Computed values

According to r2SCAN+rVV10, an N atom (bonded to 2 C and Hf, and to Si of the surface; one of 2 alike) of intact adsorbed Hf(NEtMe)4 on clean NiSi(010) (Pnma setting, b the shortest axis) (adsorbate coverage of 0.44 per nm²) (remark: the thin slab distorts; the surface is metastable, as it has a lower form) has a shortest bond length N-C of 1.48 Å, a longest bond length N-C of 1.50 Å, a bond length N-Hf of 2.26 Å, a bond length N-Si (to the surface) of 1.93 Å and a height above the adsorbate-free surface's top heavy atom of 2.0 Å.

According to r2SCAN+rVV10, an N atom (in C2H6N; bonded to 2 C, and to Ga of the surface) of reacted SiH(NMe2)3 (split into C4H12N2Si (on Ga and O), H (on Ga) and C2H6N (on Ga)) on bare (010) face of beta-Ga2O3 (adsorbate coverage of 0.73 per nm²) (remark: the surface is metastable, as it has a lower form; other products may be lower) has a shortest bond length N-C of 1.40 Å, a longest bond length N-C of 1.46 Å, a bond length N-Ga (to the surface) of 1.89 Å and a height above the adsorbate-free surface's top heavy atom of 1.7 Å.

According to r2SCAN+rVV10, an N atom (bonded to 2 C and Ta) of intact adsorbed Ta(NtBu)(NEt2)3 on pristine p(2×2)-reconstructed Si(100) with buckled dimers (adsorbate coverage of 0.42 per nm²) (remark: at best metastable, as a reacted form is lower) has a shortest bond length N-C of 1.47 Å, a longest bond length N-C of 1.48 Å, a bond length N-Ta of 2.01 Å and a height above the adsorbate-free surface's top heavy atom of 3.6 Å.

At the r2SCAN+rVV10 level, an N atom (bonded to 2 C and Hf) of intact adsorbed Hf(NMe2)4 on bare cubic TaN(100), distorted (coverage 0.65 per nm²) (remark: the thin slab distorts; the surface is metastable, as it has a lower form) shows a shortest bond length N-C of 1.44 Å, a longest bond length N-C of 1.45 Å, a bond length N-Hf of 2.06 Å and a height above the adsorbate-free surface's top heavy atom of 4.1 Å.

At the r2SCAN+rVV10 level, an N atom (in C8H20N2Si; bonded to 2 C and Si, and to Ir of the surface) of reacted SiH2(NEt2)2 (split into C8H20N2Si (on Ir) and 2 × H (on Ir)) on clean (111) surface of iridium (adsorbate coverage of 0.63 per nm²) (remark: other products may be lower) shows a shortest bond length N-C of 1.49 Å, a longest bond length N-C of 1.50 Å, a bond length N-Si of 1.82 Å, a bond length N-Ir (to the surface) of 2.27 Å and a height above the adsorbate-free surface's top heavy atom of 2.4 Å.

At the r2SCAN+rVV10 level, an N atom (bonded to 2 C and Ti; one of 2 alike) of intact adsorbed Ti(NMe2)4 on clean C54 TiSi2(001) surface (adsorbate coverage of 0.64 per nm²) (remark: the thin slab distorts; the surface is metastable, as it has a lower form; partly dissociated, with a bond stretched by over 18%) shows a shortest bond length N-C of 1.44 Å, a longest bond length N-C of 1.45 Å, a bond length N-Ti of 1.96 Å and a height above the adsorbate-free surface's top heavy atom of 3.4 Å.

At the r2SCAN+rVV10 level, an N atom (bonded to 2 C and Si, and to Ga of the surface) of intact adsorbed SiH(NMe2)3 on bare GaAs(110) surface (adsorbate coverage of 0.74 per nm²) shows a shortest bond length N-C of 1.48 Å, a longest bond length N-C of 1.49 Å, a bond length N-Si of 1.85 Å, a bond length N-Ga (to the surface) of 2.14 Å and a height above the adsorbate-free surface's top heavy atom of 1.7 Å.